amorphous InGaZnO4, Zn atom (bonded to 4 O and 1 H; to 5 O without the defect; 1.84 Å from the defect) at an O vacancy holding one H (charge +1; as H on metal; the missing O was bonded to 1 In, 1 Ga and 1 Zn; nearest metals Zn at 2.0 Å, Ga at 2.0 Å, In at 2.5 Å, Ga at 2.7 Å and Ga at 3.1 Å) by HSE06 on r2SCAN geometries (remark: such values missed their lab check; a learned potential made the glass) -> ⁶⁷Zn quadrupolar coupling constant C_Q -22.1 MHz